Computed values

Crystal  Space group  System  Functional  Result  lab value
barium tetragermanate  P321  -  DFT-HSE06  theoretical direct gap E_g^dir 5.27 eV  -
iron orthogermanate  Fd-3m  -  DFT-HSE06  theoretical direct gap E_g^dir 2.15 eV; mass density 5.52 g cm⁻³; energy above the lowest-energy combination of other phases -26 meV/atom  optical gap 2.3 eV (spinel, single crystal, approximate, optical absorption edge), density 5.55 g/cm³ (spinel)
TbH2Br  R-3m  -  rev-vdW-DF2  mean atomic volume 15.7 Å³/atom  -
Al72O71N24Se  Cm  -  DFT-r2SCAN  mass density 3.77 g cm⁻³; energy above the lowest-energy combination of other phases 83 meV/atom; cohesive energy E_c 6.16 eV per atom  -
Fe8Al  I4/mmm  -  OFR2  E_f -0.07 eV per atom  -
Cu6TaVS8  P-4m2  -  DFT-HSE06  mean atomic volume 21.0 Å³/atom  -
Ca4CeN4  C2/m  -  DFT-r2SCAN  magnetic moment per atom 0.00 Bohr magnetons per atom  -
SnSb4Se8  F-43m  -  DFT-r2SCAN  r2SCAN high-frequency relative permittivity 11.59  -
Sb4SiSe8  F-43m  -  DD-r²SCANH with spin-orbit coupling  theoretical E_g 1.03 eV  -
Ba3Ge2S7  P21/c  (100) face  r²SCAN+rVV10  surface energy 0.49 J m-2  -
ScMgIr2  P4/mmm  -  DFT-r2SCAN  shear modulus of elasticity 86 GPa; elastic modulus (E) 220 GPa  -
SrCaYRuO6  Pc  interstitial He  DFT-r2SCAN  single-atom helium binding energy in the host -1.20 eV; relaxation volume of one He interstitial 3.9 Å3; He-induced change in net cell magnetic moment (one atom added) 0.00 Bohr magnetons  -